formula, symmetry, system, theory, remark, result
ZrCl2Br2, P2/c, -, HSE06+D3(BJ), -, calculated band gap 4.10 eV
Mn2FeCo, R3m, -, PBEsol, -, V/N 10.2 Å³ per atom
Pt3TaCa2Ge4, P-4m2, -, HSE06, -, N(E) within ~0.4 eV of EF 0.311 states/eV per atom
Zn3Mg2S4Se(100) surface, I-4m2, 7.8 Å film, PBEsol+D3(BJ), -, CBM depth below vacuum 3.25 eV
Ag4Pd5Mg(101) surface, P4/mmm, 12.3 Å film, r²SCAN+rVV10, -, surface energy γ 1.78 J m-2
CaSn2Te3, P-3m1, "(11-20) surface, 6.7 Å film", LDA, doubtful: it includes the strain energy of another functional's geometry, surface energy γ 0.63 J m-2
Ti2La2SiO9, C2/m, "hafnium-on-lanthanum substitution (19-fold site), 1 in 4", HSE06, doubtful, net spin magnetisation per cell 0.000 μ_B; maximum site-projected spin moment 0.366 μ_B
double perovskite CdBa2TeO6(110) surface, -, 11.8 Å film, HSE06, -, ionization energy 6.69 eV
BaAlSiF, P4/nmm, "(100) surface, 8.4 Å film", HISS, -, calculated band gap 0.63 eV
Cu2O3, Fdd2, "(010) surface, 14.9 Å film", LDA+U, -, CBM depth below vacuum 7.12 eV
Sn2Rh3IrSc6, I4mm, -, SevenNet-0 (machine-learned potential), -, E_f -0.93 eV atom⁻¹
Cs2TeCl4Br2, I4/mmm, -, v2-sregTM, -, CBM effective mass 0.64 m0
Bi4Sb2SeTe8, Cm, -, rev-vdW-DF2, doubtful: the gap is so narrow that the bands may be inverted, harmonic mean of the directional hole effective masses 0.111 m0
MgBaGe, P2_13, -, HSE12s, -, calculated band gap 0.80 eV
Ge2MgSb7Te14, Cm, far pair, LDA, doubtful: it includes the strain energy of another functional's geometry, binding energy Eb of the defect pair (negative for attraction) 0.159 eV
ordered SnS0.5Se1.5, P1, -, r²SCAN+D3(BJ), -, calculated largest gap near EF 1.043 eV; calculated energy separation between the highest filled and lowest empty states 1.043 eV
SnPd5(110) surface, C2/m, 10.8 Å film, MS1, -, workfunction 4.67 eV
Al2Pd, Fm-3m, "mercury-on-aluminum substitution, 1 in 32", r2SCAN, doubtful, substitution energy 1.33 eV
CuAgLa2(110) surface, P4/mmm, 7.9 Å film, r2SCAN, -, surface energy γ 0.86 J m-2
Ag2GaGeTe4, I-4, "Al substituting for Ga, 1 in 4", r2SCAN, -, N(E) within ~0.4 eV of EF 0.312 states/eV per atom
BiLuO4(001) surface, P2_1/c, 7.6 Å film, r2SCAN, -, CBM depth below vacuum 5.75 eV
half-Heusler RuVSb(110) surface, F-43m, 12.7 Å film, HISS, -, CBM depth below vacuum 3.99 eV
Ta2Ca2O7, C2/m, "hafnium-on-tantalum substitution, 1 in 6", HSE06, -, cell parameter a 6.720 Å; unit-cell parameter b 9.749 Å; cell length c 5.571 Å; mean distance between the dopant and its 4 nearest neighbours 1.974 Å; relative change in mean atomic volume 1.284 %
Sn6Te2Se3, C2, -, r2SCAN, -, average distance d_avg from Se to the 6 nearest atoms 3.045 Å; average distance d_avg from Te to the 6 nearest atoms 3.136 Å
Al5CoY, P4/mmm, "neutral aluminum antisite on the cobalt site, 28-atom cell, from the pure elements", HSE06, doubtful: it includes the strain energy of another functional's geometry, defect formation energy 2.06 eV
AlPd4Sc5(110) surface, P4/mmm, 9.3 Å film, BEEF-vdW, -, N(E) within ~0.2 eV of EF 0.681 states/eV per atom
CuNi2Te6, C2/m, -, HISS+SOC, -, calculated band gap 0.00 eV
AlAgZr, I4mm, -, EAM (force field), -, c44 37.17 GPa; ν_VRH 0.405; isotropic aggregate VP 4.005 km/s; isotropic aggregate VS 1.599 km/s; Debye temperature (elastic) 201.2 K
Al2GaIn3P6, Pm, "neutral aluminum antisite on the phosphorus site (site 3 of 6), 24-atom cell, from the pure elements", PBEsol, -, defect formation energy 3.26 eV
Pd2Ge(101) surface, I4/mmm, 13.3 Å film, r²SCAN+rVV10, -, N(E) within ~0.2 eV of EF 0.279 states/eV per atom
Al3In2Sc3N8, R3m, "zirconium-on-scandium substitution (site 3 of 3), 11.1% Zr", PBEsol, -, calculated largest gap near EF 0.532 eV; calculated energy separation between the highest filled and lowest empty states 0.000 eV
MoTe2, P-6m2, -, GLLB-SC, -, harmonic mean of the directional hole effective masses 2.032 m0